Computed values

[VASP (PBE)] Pd-on-Pd(100) growth (substrate temperature 325 K, deposition rate 0.001 ML/s): terrace barrier = 0.737 eV, descent barrier = 0.901 eV, log10 of the islands per cm² = 12.75, seed left bare at 1 ML = 31.0 %, atoms swapped into the seed = 0.0 %
[VASP (PBE)] Pd deposited on Rh(100) at 370 K and 0.3 ML/s: terrace barrier = 0.694 eV, descent barrier = 0.729 eV, log10 of the islands per cm² = 12.93, seed left bare at 1 ML = 25.0 %, atoms swapped into the seed = 0.0 %
[VASP (PBE)] Ag deposited on Pd(100) at 300 K and 1 ML/s: terrace barrier = 0.474 eV, descent barrier = 0.469 eV, log10 of the islands per cm² = 12.80, seed left bare at 1 ML = 19.4 %, atoms swapped into the seed = 0.0 %
[DFT-PBE] Ag-on-Ag(100) growth (substrate temperature 330 K, deposition rate 2 ML/s): terrace barrier = 0.434 eV, descent barrier = 0.500 eV
[VASP (PBE)] aluminum deposited at 10 monolayers per second on the (100) face of aluminum at 300 K and −2% strain: terrace barrier = 0.418 eV, descent barrier = 0.279 eV, log10 of the islands per cm² = 12.93, seed left bare at 1 ML = 3.39 %, atoms swapped into the seed = 0.0 %
[VASP (PBE)] Cu deposited on Rh(100) at 350 K and 0.1 ML/s: terrace barrier = 0.561 eV, descent barrier = 0.402 eV, log10 of the islands per cm² = 12.68, seed left bare at 1 ML = 7.47 %, atoms swapped into the seed = 0.0 %
[DFT-PBE] Au deposited on Pd(100) at 400 K and 0.1 ML/s: terrace barrier = 0.594 eV, descent barrier = 0.502 eV
[DFT-PBE] Rh on Rh(100), at 490 K and 0.03 ML/s: terrace barrier = 0.912 eV, descent barrier = 1.21 eV
[VASP (PBE)] Cu-on-Cu(100) growth (substrate temperature 300 K, deposition rate 0.02 ML/s): terrace barrier = 0.547 eV, log10 of the islands per cm² = 12.74, seed left bare at 1 ML = 30.2 %, atoms swapped into the seed = 0.0 %